Task: estimate the LAK on r2SCAN geometries result for an O atom (bonded to 1 In, 1 Ga and 2 Zn; 2.92 Å from the defect) at an O vacancy (charge +2; the missing O was bonded to 4 In; nearest metals In at 2.3 Å, In at 2.4 Å, In at 2.4 Å, Zn at 2.8 Å and In at 3.3 Å) in In-Ga-Zn oxide (amorphous, 1:1:2 metal atomic ratio) (remark: such values missed their lab check; a learned potential made the glass; includes a lasting rearrangement of the glass).
Answer: ¹⁷O quadrupole coupling C_Q (eQV_zz/h) -3.05 MHz

Task: estimate the LAK on r2SCAN geometries result for an H atom (of a hydroxyl; nearest O at 0.983 and 1.80 Å; its O has Zn at 1.95 Å (which has 5 O), In at 2.10 Å (6 O)) at interstitial H (charge +1; as a hydroxyl; nearest metals Zn at 2.3 Å, In at 2.6 Å, Ga at 2.8 Å, Zn at 2.9 Å and Ga at 2.9 Å) in amorphous In-Ga-Zn oxide (In:Ga:Zn = 1:3:2) (remark: such values missed their lab check, which had only other elements; a learned potential made the glass; includes a lasting rearrangement of the glass).
Answer: ²H quadrupole coupling constant C_Q 0.235 MHz and EFG tensor asymmetry 0.09

Task: estimate the r2SCAN+rVV10 with HSE06 band edges result for substitutional Se on the Te site in rhombohedral antimony tritelluride (at the 3a Wyckoff position, CN = 6 (Sb), d_avg = 3.17 Å, growth conditions most favourable for incorporation, Δμ(Se) = -0.54 eV, Δμ(Te) = -0.22 eV, zero = pure element) (remark: an unsure finite-size correction; not checked against measurements).
Answer: energy of formation for net charge 0 with the electron chemical potential at the VBM 0.12 eV and midgap formation energy 0.12 eV

Task: estimate the HSE06 ΔSCF on r2SCAN geometries result for the P-Y pair (P_{Si}–Y_{Hf}) in HfSiO4 (hafnium orthosilicate) in I41/amd (charge 0, atom: P with 4 O at 1.53 to 1.55 Å, part of the defect) (remark: such values missed their lab check, which had only other elements).
Answer: P 2p binding energy minus that of phosphorus substituting for silicon in charge state +1 -0.45 eV

Q: What does r2SCAN + transition-state theory give for H_i in a-In-Ga-Zn-O (In:Ga:Zn = 1:2:1) (sample mean) (remark: a learned potential made the glass; the activation energy is too high, to judge by measurements)?
A: The log₁₀(D / cm² s⁻¹) at 100 °C for E_F = E_CBM, including trapping at q = -1 is -18.0, the log₁₀(D / cm² s⁻¹) at 200 °C for E_F = E_CBM, including trapping at q = -1 is -14.5, the log₁₀(D / cm² s⁻¹) at 300 °C for E_F = E_CBM, including trapping at q = -1 is -12.2 and the log₁₀(D / cm² s⁻¹) at 400 °C for E_F = E_CBM, including trapping at q = -1 is -10.7.

Task: estimate the optB88-vdW//rev-vdW-DF2 result for N2O(ads) → N2(ads) + O(ads) on Rh(111) at a CH2CHCH2 precoverage of 3.0 nm⁻² (slab cell with a surface area of 1.01 nm²) (remark: the same calculation in rev-vdW-DF2 missed its lab check on clean surfaces' barriers; no saddle was found on the path; the top lies below the separated reactants or products).
Answer: top of the proposed energy profile, referenced to the adsorbed reactant -0.01 eV, peak energy of the proposed pathway relative to the adsorbed products at infinite separation 2.35 eV, peak energy of the proposed reaction pathway with respect to the gaseous reactant -0.81 eV and change in peak energy of the proposed reaction pathway from the clean surface, both referenced to the gas phase -0.34 eV

Task: estimate the LDA result for polar Pca2₁ Hf0.5Zr0.5O2 containing Lu on 6.25% of cation sites together with compensating O-site vacancies on 1.56% of O sites (film constrained in plane to the (001) net of the polar phase, biaxially strained by 0%, own lowest-energy orientation, alloy modeled by one Hf15Zr15Lu2O63 SQS) (remark: not checked against measurements).
Answer: relative energy with respect to the ferroelectric Pca2_1 film 0.0 meV per formula unit

Q: What does CCSD(T)//ωB97X-D3(BJ) give for the gas-phase dissociative electron attachment e⁻ + Mn(MeCp)(CO) → Mn(CO) + MeCp⁻ (remark: not checked against measurements; spin-contaminated; a ligand is only loosely held, with no true bond)?
A: The thermochemical threshold at 0 K is 1.27 eV.

Task: estimate the ωB97X-D3(BJ) result for the transition state of the gas-phase ligand exchange WH(O)2Cl + SiH4 → WH2(O)2 + SiH3Cl (singlet path).
Answer: Si-Cl distance (forming bond) 2.37 Å and forming-bond Si-Cl Mayer BO 0.62

Q: What does G0W0@ωB97X-D3(BJ)//ωB97X-D3(BJ) give for gaseous S(OH)(OEt) (name: ethoxo(hydroxo)sulfur) (remark: not checked against measurements)?
A: The vertical ionization energy from occupied level 12 (counted from the HOMO, degenerate levels as one) is 20.6 eV, the vertical ionization energy from occupied level 13 (counted from the HOMO, degenerate levels as one) is 22.2 eV, the vertical ionization energy from occupied level 14 (counted from the HOMO, degenerate levels as one) is 24.9 eV, the vertical ionization energy from occupied level 15 (counted from the HOMO, degenerate levels as one) is 31.8 eV and the vertical ionization energy from occupied level 16 (counted from the HOMO, degenerate levels as one) is 33.0 eV.

Q: What does r2SCAN+rVV10 give for the band of the Hf-O stretch of OH bonded to Hf (mixed with the bend of OH bonded to Hf; the 3rd highest in wavenumber of 3 such; 2 modes per cell) at the reacting site before the step Hf-O-H* + GaMe3 → Hf-O-GaMe2* + CH4 (earlier: HfCl4 binds at O-H and loses Cl as HCl, then H2O replaces the grafted group's Cl with OH, releasing HCl (three times)) on (101)-oriented alpha-cristobalite SiO2 with 4.9 Q3 Si-OH surface sites per nm² (1.6 nm² per periodic cell)?
A: The ⟨d⟩ of the stretching bonds is 2.016 Å, the Cartesian interatomic force constant along the bond is 15.1 eV/Å² and the contribution of the assigned motion to the band is 61 %.

Q: What does ωB97M-V/C-PCM//B3LYP-D4 give for the Si-N cleavage reaction in silicon nitride wet etching by aqueous H2PO4⁻ (model cluster Si(NHSiH3)2(NH2)-NHSiH3) (explicit solvation by 3 further H2O, 1 mol dm⁻³ etchant, by an associative mechanism) (remark: this method missed its lab check)?
A: The ΔG of the reactant complex vs. separated reactants (25 °C) is 29.7 kJ mol⁻¹, the ΔG_TS1 relative to the sum of the isolated reactants (Si–O bond making, T = 25 °C) is 50.7 kJ mol⁻¹, the relative free energy ΔG of the adduct IM1 at 25 °C (separated reactants taken as zero) is 10.9 kJ mol⁻¹, the G(TS2) − G(separated reactants) for H transfer at 25 °C is 27.8 kJ mol⁻¹, the second-intermediate free energy referenced to the free reactants (adduct, 25 °C) is 27.9 kJ mol⁻¹ and the free energy at 25 °C of the third activated complex (cleavage of the Si-N bond) with the separated reactants taken as zero is 31.8 kJ mol⁻¹.